DFT-PBEsol run on Ti2SiGe (space group Pm, No. 6) finished: average DOS within approximately ±0.4 eV of the Fermi level = 0.477 states/eV per atom, highest Γ-point phonon frequency of the simulation cell = 417.0 cm⁻¹, mixing energy relative to TiSi and TiGe in the Cmcm structure = 10.86 meV per atom
TASK run on CsZnSb (space group P-6m2, No. 187) (remark: doubtful) finished: orientationally averaged effective hole mass (harmonic average) = 0.149 m_0
HISS run on Pb2Ge3SeTe4 (space group Imm2, No. 44) finished: calculated minimum direct band gap = 1.078 eV, orientationally averaged effective hole mass (harmonic average) = 0.214 m_0
DFT-PBEsol run on Lu2Ge2O7 (space group C2/m, No. 12) finished: mean high-frequency relative permittivity = 3.608, directionally averaged long-wavelength refractive index = 1.900
DFT (r2SCAN) run on Na3TaS2Se2 (space group Fmm2) finished: electron effective mass m* = 1.54 m_0
DFT (r2SCAN) run on MgAlGaO4 (space group Imma, No. 74) finished: ΔHf = -2.8 eV per atom
DFT (r2SCAN) run on CoSn2 (space group I4/mcm, No. 140) finished: a-axis length = 6.311 angstrom, unit-cell parameter c = 5.427 angstrom, theoretical density = 9.107 g/cm3, average nearest-neighbor distance = 2.714 angstrom [observed: a = 6.361, c = 5.452 Å (C16 (CuAl2 type), X-ray diffraction)]
DFT (r2SCAN) run on CuNbO3 (space group C2/m), +2.4% biaxial strain in the (001) plane finished: frequency of the lowest Γ-point optical mode (negative values denote imaginary frequencies) = 33.69 cm⁻¹
PET-MAD-S 1.6 (machine-learned potential) run on LiHg2TlSe3S (space group Cm, No. 8) finished: bulk modulus = 38 GPa
DFT (r2SCAN) run on ScGaF6 (space group R-3) (remark: without LO-TO splitting) finished: highest Γ-point phonon frequency = 651 cm⁻¹
PBEsol+SOC run on FeRh3Al2 (space group P4/mmm), -1.5% uniaxial strain along [100] finished: net magnetic moment μ = 0.7 Bohr magnetons per atom
DFT-PBEsol run on Cs2MgH4 (space group I4/mmm, No. 139), +1.6% [100] uniaxial strain finished: energy relative to the unstrained structure = 0.509 meV per atom, uniaxial stress (tension positive) = 0.539 GPa
PET-OMat-S (machine-learned potential) run on AlCo3Pt2 (space group P2/m, No. 10) finished: frequency of the lowest Γ-point optical mode (negative values denote imaginary frequencies) = 70.94 cm⁻¹
DFT (r2SCAN) run on YAuSn (space group P63mc, No. 186) finished: ΔHf = -0.9 eV per atom
DFT-PBEsol run on TaWAs2 (space group Imm2) (remark: without LO-TO splitting) finished: highest Γ-point phonon frequency = 281 cm⁻¹
PET-OMAD-S+D3(BJ) (machine-learned potential) run on CsRbIn2Br6 (space group Cm, No. 8) finished: cell volume per atom = 37 Å^3/atom